Al2 As1 Ga1 P2 in No. 44 was studied in r2SCAN, where its formation enthalpy equals -0.6 eV atom⁻¹.
Pb2 S3 Sn1 in No. 164 was studied in PET-OMAD-S (machine-learned potential), where its formation enthalpy equals -0.5 eV atom⁻¹.